Calculated properties

## CaPdTe (space group F4̄3m, No. 216)
r2SCAN+rVV10 results
compression modulus: 70 GPa

## AcIrSe₃ (space group Pnma, No. 62)
r2SCAN meta-GGA results
compression modulus: 84 GPa

## Zr₈Rh₄B₁₉ (space group P3̄m1, No. 164)
r2SCAN meta-GGA results
compression modulus: 240 GPa

## Tm₃Pt₂Ga₉ (space group Immm, No. 71)
r2SCAN meta-GGA results
compression modulus: 102 GPa